First-principles data

Q: What does r2SCAN meta-GGA give for In2Al4As3Bi3 (space group P3m1)?
A: The elastic constant C44 is 23.73 GPa, the Poisson's ratio (Hill average) is 0.279, the longitudinal speed of sound in a polycrystal is 3.941 km/s, the transverse speed of sound in a polycrystal is 2.182 km/s and the elastic Debye temperature is 235.0 K.

Q: What does MACE-MPA-0 (machine-learned potential) give for Ba2LuWO6 (space group P4/mmm)?
A: The elastic constant C44 is 60.85 GPa, the Poisson's ratio (Hill average) is 0.267, the longitudinal speed of sound in a polycrystal is 5.286 km/s, the transverse speed of sound in a polycrystal is 2.981 km/s and the elastic Debye temperature is 398.8 K.

Q: What does MACE-MPA-0 (machine-learned potential) give for Sc2SbSe (space group R-3m) (on the lattice of Sc2SbTe)?
A: The elastic constant C44 is 32.66 GPa, the Poisson's ratio (Hill average) is 0.205, the longitudinal speed of sound in a polycrystal is 4.051 km/s, the transverse speed of sound in a polycrystal is 2.468 km/s and the elastic Debye temperature is 274.8 K.

Q: What does PET-OMat-S (machine-learned potential) give for Ba2Au4InSi3 (space group P-4m2)?
A: The elastic constant C44 is 33.06 GPa, the Poisson's ratio (Hill average) is 0.361, the longitudinal speed of sound in a polycrystal is 3.326 km/s, the transverse speed of sound in a polycrystal is 1.549 km/s and the elastic Debye temperature is 182.6 K.

Q: What does DFT (PBEsol) give for Ga7PAs4Sb2 (space group R3m)?
A: The elastic constant C44 is 34.32 GPa, the Poisson's ratio (Hill average) is 0.253, the Vickers hardness (empirical estimate) is 5.700 GPa, the longitudinal speed of sound in a polycrystal is 4.655 km/s, the transverse speed of sound in a polycrystal is 2.677 km/s and the elastic Debye temperature is 307.2 K.

Task: estimate the MACE-MPA-0 (machine-learned potential) result for Rb2IrBr5 (space group P4/mmm).
Answer: elastic constant C44 2.57 GPa, Poisson's ratio (Hill average) 0.266, longitudinal speed of sound in a polycrystal 1.898 km/s, transverse speed of sound in a polycrystal 1.073 km/s and elastic Debye temperature 106.5 K

Q: What does rigid-ion Morse (force field) give for Ca2MgO3 (space group P-3m1)?
A: The elastic constant C44 is 86.54 GPa, the Poisson's ratio (Hill average) is 0.290, the longitudinal speed of sound in a polycrystal is 7.899 km/s, the transverse speed of sound in a polycrystal is 4.294 km/s and the elastic Debye temperature is 618.9 K.

Task: estimate the SevenNet-0 (machine-learned potential) result for Ca2Sc3GaB4O14 (space group R3).
Answer: elastic constant C44 11.14 GPa, Poisson's ratio (Hill average) 0.381, longitudinal speed of sound in a polycrystal 6.657 km/s, transverse speed of sound in a polycrystal 2.922 km/s and elastic Debye temperature 395.2 K

Q: What does DFT (PBEsol) give for NaLaRuH6 (space group F-43m)?
A: The elastic constant C44 is 34.45 GPa, the Poisson's ratio (Hill average) is 0.259, the longitudinal speed of sound in a polycrystal is 4.832 km/s, the transverse speed of sound in a polycrystal is 2.755 km/s and the elastic Debye temperature is 417.0 K.

Task: estimate the PET-OMAD-S (machine-learned potential) result for SnZnSe2 (space group P4/mmm).
Answer: elastic constant C44 18.18 GPa, Poisson's ratio (Hill average) 0.318, longitudinal speed of sound in a polycrystal 3.894 km/s, transverse speed of sound in a polycrystal 2.010 km/s and elastic Debye temperature 237.9 K

Task: estimate the MEAM (force field) result for Fe6Co (space group R-3m).
Answer: elastic constant C44 71.10 GPa, Poisson's ratio (Hill average) 0.306, longitudinal speed of sound in a polycrystal 6.098 km/s, transverse speed of sound in a polycrystal 3.226 km/s and elastic Debye temperature 473.3 K

Task: estimate the SevenNet-0 (machine-learned potential) result for Rh2Pt7 (space group P-31m).
Answer: elastic constant C44 44.53 GPa, Poisson's ratio (Hill average) 0.400, longitudinal speed of sound in a polycrystal 4.053 km/s, transverse speed of sound in a polycrystal 1.654 km/s and elastic Debye temperature 224.1 K

Q: What does HSE06 hybrid DFT give for Mg2ScN (space group R-3m)?
A: The elastic constant C44 is 19.57 GPa, the Poisson's ratio (Hill average) is 0.296, the longitudinal speed of sound in a polycrystal is 6.445 km/s, the transverse speed of sound in a polycrystal is 3.471 km/s and the elastic Debye temperature is 443.0 K.

Q: What does PET-OMat-S (machine-learned potential) give for Rh2CoRuAl4 (space group R-3m)?
A: The elastic constant C44 is 105.4 GPa, the Poisson's ratio (Hill average) is 0.256, the longitudinal speed of sound in a polycrystal is 6.651 km/s, the transverse speed of sound in a polycrystal is 3.811 km/s and the elastic Debye temperature is 535.4 K.

Task: estimate the r2SCAN meta-GGA result for UNi2Sn (space group Fm-3m).
Answer: elastic constant C44 43.93 GPa, Poisson's ratio (Hill average) 0.347, longitudinal speed of sound in a polycrystal 4.377 km/s, transverse speed of sound in a polycrystal 2.120 km/s and elastic Debye temperature 278.3 K

Q: What does SevenNet-l3i5 (machine-learned potential) give for CaCdPH (space group P63mc)?
A: The elastic constant C44 is 28.12 GPa, the Poisson's ratio (Hill average) is 0.283, the longitudinal speed of sound in a polycrystal is 4.714 km/s, the transverse speed of sound in a polycrystal is 2.595 km/s and the elastic Debye temperature is 321.3 K.